Calculated properties

WC run on PtNiCuRu (Pmmm) (remark: doubtful: it includes the strain energy of another functional's geometry) finished: formation energy referenced to the P4/mmm phases of PtNiCu₂ and PtNiRu₂ = 134.2 meV atom⁻¹